DFT results

[r2SCAN+rVV10] bare Mo(110), reaction MoO2Cl2 → MoOCl2* + O* at a full inhibitor layer of hexafluoroacetylacetone (enol) (bound by Hhfac → C5HO2F6* + ½ H2; 2.6 per nm²), 1.54 nm² cell (remark: not checked against measurements; other bonds change too; the inhibitors move aside, over an unknown barrier): reaction energy (from the separated reactants to the adsorbed products) = -2.35 eV
[ωB97M-V//r2SCAN+rVV10] hydrogen-covered germanium (001) 2×1 surface, reaction H* + H* → H2(g) (recombinative desorption; both atoms leave one Ge atom) with both atoms from the first of two neighbouring top atoms that aren't dimerised (GeH-H and SnH-H), lateral cell area of 2.56 nm² (remark: not checked against measurements): reaction energy (to the separated products) = 0.91 eV, reaction energy (to the adsorbed products, before desorption) = 1.08 eV
[rev-vdW-DF2//r2SCAN+rVV10] W(110) with 0.9 Br per nm² on its terrace, etch step *WBr + *Br → WBr2(g) (the W is an adatom, and takes Br from the terrace), 1.13 nm² cell (remark: not checked against measurements; the initial surface has a lower form): reaction energy (to the adsorbed products, before desorption) = -0.16 eV
[rev-vdW-DF2] CH2CHCHCH* dissociation to CHCHCHCH* + H* at the (0001) surface of ruthenium (remark: not checked against measurements): reaction energy (each species adsorbed separately) = -0.45 eV
[r2SCAN+rVV10//rev-vdW-DF2] Cl abstraction from SiClN(C(CH3)(NCH3))(CH3)* by the Si-terminated IrSi(011) surface (lattice constants b < a < c) to give SiN(C(CH3)(NCH3))(CH3)* and Cl* (remark: not checked against measurements): reaction energy (each species adsorbed separately) = -0.03 eV
[RPBE//rev-vdW-DF2] CoCl2 + SiCl3 → CoCl + SiCl4 reaction with all species adsorbed on Si-terminated CoSi2(111) (remark: this method puts whole depositions too far uphill): reaction energy (each species adsorbed separately) = 0.28 eV
[optB88-vdW//r2SCAN+rVV10] amorphous Si3N4 with surface densities of 4.3 NH2 and 4.3 NH per nm², reaction N-H* + MoCl5 → N-MoCl4* + HCl at a full inhibitor layer of acetic acid (bound by AcOH + NH2* → C2H3O2* + NH3; 4.3 per nm²), slab cell with a surface area of 1.16 nm² (remark: not checked against measurements; its edge-sharing tetrahedra may be unusually reactive; one patch of a glass that a learned potential made; the by-product is still bonded; the slab has a lower form): reaction energy (from the separated reactants to an intermediate that still holds the by-product) = -0.85 eV
[r2SCAN+rVV10] chlorine-covered germanium (001) 2×1 surface, reaction Si (second layer) + Ge (top layer) → Si (top layer) + Ge (second layer) (direct exchange between the top two layers; the two bonded atoms swap places directly, with no adatom or vacancy to help), lateral cell area of 2.56 nm² (remark: not checked against measurements): reaction energy = -0.38 eV
[HSE06-D3(BJ)//r2SCAN+rVV10] a-SiO2 slab with 4.1 surface OH per nm², reaction [C6H4N3]* + Ru(tmm)(CO)3 → [C6H4N3]Ru(tmm)(CO)2* + CO (Ru(tmm)(CO)3 = tricarbonyl(trimethylenemethane)ruthenium) at a full inhibitor layer of benzotriazole (bound by benzotriazole + OH* → C6H4N3* + H2O; 2.1 per nm²), slab cell with a surface area of 1.45 nm² (remark: not checked against measurements; one patch of a glass that a learned potential made; the separated products may be too high; the slab has a lower form): reaction energy (from the separated reactants to the separated products) = 0.38 eV
[optB88-vdW//r2SCAN+rVV10] Cu2O(100) with 5.6 bridging OH per nm² (a model of copper's native oxide), reaction O-H* + HfCp2Cl2 → O-Hf(C5H5)Cl2* + CpH (HfCp2Cl2 = dichlorobis(cyclopentadienyl)hafnium), 1.43 nm² cell (remark: not checked against measurements): reaction energy (from the separated reactants to the adsorbed products) = -0.76 eV, reaction energy (from the separated reactants to the separated products) = -0.82 eV, reaction energy (from the separated reactants to the separated products, with the surface annealed) = -1.04 eV
[rev-vdW-DF2] dissociation of adsorbed O2 into 2 adsorbed O atoms on Rh(211) (remark: not checked against measurements): reaction energy (each species adsorbed separately) = -2.45 eV
[optB88-vdW//rev-vdW-DF2] reaction Co(tmeda)Cl* + Al(CH3)3Cl* → Co(tmeda)(CH3)Cl* + Al(CH3)2Cl* on Al/Co-terminated CoAl(110), tmeda: tetramethylethylenediamine (remark: this method puts whole depositions too far uphill): reaction energy (each species adsorbed separately) = -0.06 eV
[optB88-vdW//rev-vdW-DF2] CH3NC* + O* → CH2NC* + OH* step on the (111) surface of Cu (remark: not checked against measurements): reaction energy (each species adsorbed separately) = 0.27 eV
[rev-vdW-DF2] Mo(PF3)3(a) → Mo(PF3)2(a) + PF3(a) at the Si-terminated MoSi2(112) surface, tetragonal polymorph (remark: this method puts whole depositions too far uphill): reaction energy (each species adsorbed separately) = 0.20 eV
[RPBE//rev-vdW-DF2] dissociation of adsorbed Al(CH2CHCH2)Cl2 into adsorbed Al(CH2CHCH2)Cl and Cl on the Al/Ni-terminated NiAl(110) surface (remark: this method puts whole depositions too far uphill): reaction energy (each species adsorbed separately) = 0.36 eV
[rev-vdW-DF2] MoOBr2(ad) → MoOBr(ad) + Br(ad) on β-Mo2N(001) (Mo/N-terminated) (remark: this method puts whole depositions too far uphill): reaction energy (each species adsorbed separately) = -0.97 eV